crystal; symmetry; case; functional; remark; result
Sc2HfB6; P6/mmm; neutral B vacancy, 27-atom cell; DFT (r2SCAN); -; density of states N(E) averaged over approximately EF ± 0.4 eV 0.293 states/eV per atom
Zr₆GaBi₂; P-62m, #189; V_Zr⁰ defect (12-fold site), 27 atoms per supercell; DFT (r2SCAN); -; density of states N(E) averaged over approximately EF ± 0.4 eV 0.676 states/eV per atom
Pd₃Au₁₂In; P4/mmm, #123; Zn_Pd defect (site 1 of 2), substituted fraction x = 1/6; DFT-PBEsol; -; density of states N(E) averaged over approximately EF ± 0.4 eV 0.341 states/eV per atom
Hf₃Rh₂In₃; P31m, #157; V_In⁰ defect, 48 atoms per supercell; HISS; -; density of states N(E) averaged over approximately EF ± 0.4 eV 0.351 states/eV per atom
Mg₂Cu₃Ga; P6₃/mmc, #194; Sn_Ga defect, 25% Sn doping; DFT (r2SCAN); doubtful; density of states N(E) averaged over approximately EF ± 0.4 eV 0.269 states/eV per atom
LaPd₂Al₄Si; P4/nmm, #129; Li_Pd defect (5-fold site), substituted fraction x = 1/8; r2SCAN+D3(BJ)-ATM; -; density of states N(E) averaged over approximately EF ± 0.4 eV 0.329 states/eV per atom
TaMo₃S₄Te₄; Pm, #6; Bi_Te defect (site 3 of 4), substituted fraction x = 1/8; DFT (r2SCAN); -; density of states N(E) averaged over approximately EF ± 0.4 eV 0.272 states/eV per atom
4H-Ag; P63/mmc; Hf substituting for Ag (site 1 of 2), 1 in 36; r2SCAN+SOC; -; density of states N(E) averaged over approximately EF ± 0.4 eV 0.302 states/eV per atom
Mg₂Co₂Ge; P4/mbm, #127; -; DFT-PBEsol; -; "density of states N(E) averaged over approximately EF ± 0.4 eV 0.643 states/eV per atom; degree of spin polarisation around EF 1.07 %; polycrystalline shear modulus in the Voigt-Reuss-Hill approximation 54.55 GPa; VRH Young's modulus 140.9 GPa; elastic stiffness c11 201.0 GPa; elastic stiffness c12 131.3 GPa"
SrPd₃P; Pm, #6; Se_P defect, substituted fraction x = 1/6; r2SCAN+rVV10; -; density of states N(E) averaged over approximately EF ± 0.4 eV 0.316 states/eV per atom
Ta₂TiPt₂Se₁₀; P1, #1; Seᵢ⁰ defect, 30 atoms per supercell; r2SCAN+D3(BJ); -; density of states N(E) averaged over approximately EF ± 0.4 eV 0.304 states/eV per atom
SnSi₃C₂Ge₂; Fmm2, #42; Ge_Sn⁰ defect, 32 atoms per supercell; DFT (r2SCAN); doubtful: the cells may differ in a second way, such as a distortion that only some of them made, so their differences needn't come from the stated change; density of states N(E) averaged over approximately EF ± 0.4 eV 0.195 states/eV per atom
Ni₂Ge; P6₃/mmc, #194; Sn_Ge defect, substituted fraction x = 1/12; TM; -; density of states N(E) averaged over approximately EF ± 0.4 eV 0.580 states/eV per atom
fluorite-type AuIn₂; -; Si_Au defect, substituted fraction x = 1/8; AM05; -; density of states N(E) averaged over approximately EF ± 0.4 eV 0.342 states/eV per atom
InAu₂Sb; Pm, #6; -; r2SCAN+SOC; -; density of states N(E) averaged over approximately EF ± 0.4 eV 0.393 states/eV per atom
Ba₆In₂O; P2₁/c, #14; V_Ba⁰ defect (site 2 of 3), 36 atoms per supercell; DFT-PBEsol; -; density of states N(E) averaged over approximately EF ± 0.4 eV 0.981 states/eV per atom
Ba₂ZnSi₃; Fmmm, #69; Cu_Zn defect, substituted fraction x = 1/4; DFT-PBEsol; -; density of states N(E) averaged over approximately EF ± 0.4 eV 0.425 states/eV per atom
Mg₃Zn₂Sn; P4/mmm, #123; Zn_Sn⁰ defect, 54 atoms per supercell; vdW-DF3-opt1; -; density of states N(E) averaged over approximately EF ± 0.4 eV 0.360 states/eV per atom
InGa3AsSb3; Pm; Te substituting for Sb (site 2 of 3), 1 in 12; DFT-PBEsol; -; density of states N(E) averaged over approximately EF ± 0.4 eV 0.203 states/eV per atom
Mg₄AuSn; R-3m, #166; Oᵢ⁰ defect, 24 atoms per supercell; rMS-RPBEl; -; density of states N(E) averaged over approximately EF ± 0.4 eV 0.374 states/eV per atom
In₃B₂P₂As₃; Cm, #8; -; r2SCAN+SOC; -; density of states N(E) averaged over approximately EF ± 0.4 eV 0.041 states/eV per atom
Au5Ag; Amm2; neutral Au vacancy (site 3 of 5), 36-atom cell; DFT-PBEsol; -; density of states N(E) averaged over approximately EF ± 0.4 eV 0.310 states/eV per atom
SrLaGa₂; P-1, #2; -; SOGGA; -; density of states N(E) averaged over approximately EF ± 0.4 eV 0.896 states/eV per atom
La₂PtPd₃Al₄; P-4m2, #115; Ga_Al defect (site 2 of 3), substituted fraction x = 1/16; HISS; -; density of states N(E) averaged over approximately EF ± 0.4 eV 0.578 states/eV per atom